Computed values

With MACE-MPA-0 (machine-learned potential), we obtain for Al2GaLuO6 (space group R3m, rhombohedral) a shear modulus (Hill average) of 84.47 GPa, a Young's modulus (Hill average) of 221.3 GPa, an elastic constant C11 of 299.3 GPa, an elastic constant C12 of 183.5 GPa, an elastic constant C13 of 120.0 GPa and an elastic constant C33 of 306.2 GPa. With PBEsol, we obtain for CdSeTe2Zn2 (space group P3m1, trigonal) a shear modulus (Hill average) of 19.75 GPa, a Young's modulus (Hill average) of 52.34 GPa, an elastic constant C11 of 78.06 GPa, an elastic constant C12 of 34.60 GPa, an elastic constant C13 of 33.02 GPa and an elastic constant C33 of 91.93 GPa. Calculations on Al3Nb2TaTi3W3 (space group Cmm2, orthorhombic) with PET-OMAD-S (machine-learned potential) yield a shear modulus (Hill average) of 70.62 GPa, a Young's modulus (Hill average) of 184.5 GPa, a highest zone-centre vibration of the computed cell of 324.9 cm⁻¹, an energy of mixing from TiNbWAl and TiTaWAl in the P4mm structure of 0.204 meV/atom, a Poisson's ratio (Hill average) of 0.306 and a longitudinal speed of sound in a polycrystal of 5.083 km/s. With PET-MAD-S 1.6+D3(BJ) (machine-learned potential), we obtain for AsMg2P7 (space group P1, triclinic) a shear modulus (Hill average) of 37.73 GPa, a Young's modulus (Hill average) of 94.23 GPa, a highest zone-centre vibration of the computed cell of 461.4 cm⁻¹, an energy of mixing from MgP4 and MgAs4 in the P21/c structure of 10.17 meV/atom, a Poisson's ratio (Hill average) of 0.249 and a longitudinal speed of sound in a polycrystal of 6.276 km/s. With MACE-MPA-0 (machine-learned potential), we obtain for CuKNa4O2Se (space group P4/mmm, tetragonal) a shear modulus (Hill average) of 15.80 GPa, a Young's modulus (Hill average) of 40.64 GPa, an elastic constant C11 of 61.46 GPa, an elastic constant C12 of 21.87 GPa, an elastic constant C13 of 14.54 GPa and an elastic constant C33 of 60.66 GPa. Calculations on ZrCuIn2 (space group P4/mmm) with MACE-MPA-0 (machine-learned potential) yield a shear modulus (Hill average) of 52.40 GPa, a Young's modulus (Hill average) of 132.0 GPa, an elastic constant C11 of 140.6 GPa, an elastic constant C12 of 55.34 GPa, an elastic constant C13 of 70.08 GPa and an elastic constant C33 of 152.5 GPa. Calculations on Br7RbSc2 (space group Cmmm, orthorhombic) with PBEsol yield a shear modulus (Hill average) of 16.01 GPa, a Young's modulus (Hill average) of 41.31 GPa, a Poisson's ratio (Hill average) of 0.290, a longitudinal speed of sound in a polycrystal of 3.695 km/s and a transverse speed of sound in a polycrystal of 2.008 km/s. Calculations on NiZnSi (space group Pmmm) with SevenNet-0 (machine-learned potential) yield a shear modulus (Hill average) of 29.81 GPa, a Young's modulus (Hill average) of 82.47 GPa, a Poisson's ratio (Hill average) of 0.383, a longitudinal speed of sound in a polycrystal of 5.149 km/s, a transverse speed of sound in a polycrystal of 2.239 km/s and an elastic Debye temperature of 311.2 K. With PET-OMAD-S (machine-learned potential), we obtain for Cs2HgPbSe4 (space group I-4) a shear modulus (Hill average) of 3.82 GPa, a Young's modulus (Hill average) of 10.65 GPa, an elastic constant C11 of 38.03 GPa, an elastic constant C12 of 20.50 GPa, an elastic constant C13 of 10.50 GPa and an elastic constant C33 of 15.47 GPa. With PET-OMat-S (machine-learned potential), we obtain for TaNbCo4B4 (space group Cmmm) a shear modulus (Hill average) of 157.1 GPa, a Young's modulus (Hill average) of 395.6 GPa, a highest zone-centre vibration of the computed cell of 632.4 cm⁻¹, an energy of mixing from NbCo2B2 and TaCo2B2 in the I4/mmm structure of 0.494 meV/atom, a Poisson's ratio (Hill average) of 0.259 and a longitudinal speed of sound in a polycrystal of 7.138 km/s. Calculations on Ca4N2HCl (space group R-3m) with PBEsol yield a shear modulus (Hill average) of 41.27 GPa, a Young's modulus (Hill average) of 100.5 GPa, an elastic constant C11 of 138.1 GPa, an elastic constant C12 of 37.07 GPa and an elastic constant C13 of 26.11 GPa. With PBEsol, we obtain for magnesium ditantalate (MgTa2O6) (space group C2/m, monoclinic) a shear modulus (Hill average) of 48.28 GPa, a Young's modulus (Hill average) of 127.4 GPa, a Poisson's ratio (Hill average) of 0.319, a longitudinal speed of sound in a polycrystal of 5.016 km/s and a transverse speed of sound in a polycrystal of 2.587 km/s.